| Formula | System | Theory | Remark | Isotropic ¹⁷⁷Hf hyperfine coupling a [MHz] | Axial ¹⁷⁷Hf hyperfine coupling b (A∥ = a + 2b) [MHz] |
|---|---|---|---|---|---|
| ferroelectric orthorhombic hafnium(IV) oxide | N_O-N_O, charge -1, spin 1/2, on the O site with 3 Hf at a mean 2.10 Å and the O site with 4 Hf at a mean 2.18 Å, about C1 symmetry, nucleus: Hf with 6 O at 2.02 to 2.24 Å and 1 N at 2.17 Å, 2.17 Å from the atom with the most spin | r2SCAN on HSE06 geometries | this charge is never the stable one; the electron may be partly the host's own; the isotropic part lacks core polarization | -21.2 | -0.73 |